Computed values

[HSEsol] trigonal TiTa2CN2 (space group P-3m1): density of states within about 0.2 eV of the Fermi level = 0.347 states/eV per atom
[r²SCAN] tetragonal ZrNi2Cu intermetallic (space group P4/mmm), lattice fixed to that of TiNi2Cu: density of states within about 0.2 eV of the Fermi level = 0.332 states/eV per atom, mean Fermi velocity = 4.585 10⁵ m/s, Drude plasma energy (mean over directions) = 4.247 eV, Drude plasma energy (in the basal plane) = 4.705 eV, Drude plasma energy (along c) = 3.134 eV, resistivity times mean free path, ρλ (mean over directions) = 15.13 10⁻¹⁶ Ω m²
[HISS] cubic Nb2CrMn intermetallic (space group Fm-3m), uniaxially strained by +2% along [001]: density of states within about 0.2 eV of the Fermi level = 0.500 states/eV per atom, mean Fermi velocity = 5.858 10⁵ m/s, energy relative to the unstrained cell = 7.094 meV/atom, uniaxial stress, positive in tension = 7.840 GPa
[HSE] rhombohedral In4GaNSb4 (space group R3m): density of states within about 0.2 eV of the Fermi level = 0.129 states/eV per atom
[optB88-vdW] tetragonal zirconium copper sulfide ZrCu3S4 (space group I-42m): density of states within about 0.2 eV of the Fermi level = 1.091 states/eV per atom
[optB88-vdW] NbNiCuAl (space group P-6m2): density of states within about 0.2 eV of the Fermi level = 0.497 states/eV per atom
[GGA-PBEsol] hexagonal CuSnBi intermetallic (space group P6_3mc), pressurized to 1 GPa: density of states within about 0.2 eV of the Fermi level = 0.414 states/eV per atom
[GGA-PBEsol] WPd2Ag (space group P4/mmm), +1.5% biaxial strain in the (001) plane: density of states within about 0.2 eV of the Fermi level = 0.446 states/eV per atom, mean Fermi velocity = 5.647 10⁵ m/s, energy relative to the unstrained cell = 6.469 meV/atom, mean in-plane stress, positive in tension = 4.428 GPa
[r²SCAN+SOC] orthorhombic tin lead silicide SnPb5Si2 (space group Amm2): density of states within about 0.2 eV of the Fermi level = 0.129 states/eV per atom
[r²SCAN] orthorhombic RuCoAl intermetallic (space group Cmcm), (001)-plane biaxial strain: +0.8%: density of states within about 0.2 eV of the Fermi level = 0.614 states/eV per atom, spin polarisation near the Fermi level = -43.80 %, largest spin moment on one atom = 2.120 μB, energy relative to the unstrained cell = 1.794 meV/atom, mean in-plane stress, positive in tension = 2.871 GPa
[GGA-PBEsol] InAl3 (space group Cmmm): density of states within about 0.2 eV of the Fermi level = 0.424 states/eV per atom, Drude plasma energy (mean over directions) = 11.63 eV, resistivity times mean free path, ρλ (mean over directions) = 5.627 10⁻¹⁶ Ω m²
[GGA-PBEsol] ScYInGa (space group P4mm): density of states within about 0.2 eV of the Fermi level = 0.536 states/eV per atom, mean Fermi velocity = 3.708 10⁵ m/s, shear modulus (Hill average) = 28.66 GPa, Young's modulus (Hill average) = 75.96 GPa, elastic constant C11 = 86.73 GPa, elastic constant C12 = 64.17 GPa